Computed values

DFT-PBEsol run on rhombohedral Pt4Ru (R-3m) finished: compression modulus = 298 GPa
PET-OMat-S (machine-learned potential) run on tetragonal AlZn2NaTe4 (I-42m) finished: compression modulus = 34 GPa
DFT-r2SCAN run on rhombohedral Al3Y4N7 (R3m) finished: compression modulus = 194 GPa
PET-OMat-S (machine-learned potential) run on orthorhombic CuIrRuTa (Pmmm) finished: compression modulus = 242 GPa
PET-OMAD-S (machine-learned potential) run on ZrTi2Ru3 (P4/mmm) finished: compression modulus = 197 GPa
SevenNet-l3i5 (machine-learned potential) run on monoclinic Na2KPOS3 (Cm) finished: compression modulus = 22 GPa
PET-OMat-S+D3(BJ) (machine-learned potential) run on Si2SeS3 (P-3m1) finished: compression modulus = 42 GPa
PET-OMAD-S (machine-learned potential) run on antifluorite Sr2Si finished: compression modulus = 27 GPa